First-principles data

crystal, space group, method, electron MFP at 300 K [nm]
PtTe, "R-3m, no. 166", "phonons alone in PBEsol, at 300 K", 5.7
CoLuC2, "P4/nmm, no. 129", "phonons alone in PBEsol, at 300 K", 16.1
CaMgGa3, I-4m2, "phonons alone in PBEsol, at 300 K", 13.2
ZnLi2Si, "P63/mmc, no. 194", "phonons alone in PBEsol, at 300 K", 22.2
InCu3Pd4, "Im-3m, no. 229", "phonons alone in PBEsol, at 300 K", 47.9
Pt2Li3, "R-3m, no. 166", "phonons alone in r2SCAN, at 300 K", 22.9
LiScB2C2, P-6m2, "phonons alone in PBEsol, at 300 K", 16.8
CsCl-type PdLi, -, "phonons alone in r2SCAN, at 300 K", 41.7
Li2MgAl, F-43m, "phonons alone in PBEsol, at 300 K", 16.1
SnRh2Mg, "Fm-3m, no. 225", "phonons alone in PBEsol, at 300 K", 31.3
InCdPt, "P4/nmm, no. 129", "phonons alone in PBEsol, at 300 K", 17.5
Zn2AlSiP4, I-42m, "phonons alone in PBEsol, at 300 K", 5.8